LMBJ predicts that a hafnium-for-magnesium substitution (HfMg) in MgSiO$_{3}$ ilmenite (site fraction 1/14) has a total magnetic moment per cell of 2 μ_B.
r2SCAN gives a gold-for-iron substitution (AuFe) (site 2 of 2) in beta-FeSi$_{2}$ (site fraction 1/8) a total magnetic moment per cell of 3 μ_B and a maximum spin magnetic moment on a single atom of 0.821 μ_B.
PBEsol gives a neutral Sn vacancy (site 2 of 3) in Sn3Ge11Si2 [P3m1] (48-atom cell) (remark: doubtful) a total magnetic moment per cell of 0.215 μ_B and a maximum spin magnetic moment on a single atom of 0.025 μ_B.
r2SCAN predicts that a neutral indium vacancy (VIn) (site 3 of 5) in Al$_{3}$In$_{5}$P$_{8}$ [Cm] (simulation box of 32 atoms) (remark: doubtful: the moment doesn't fit the electron count, so bands are partly filled on this k-mesh) has a total magnetic moment per cell of 1.222 μ_B and a maximum spin magnetic moment on a single atom of 0.445 μ_B.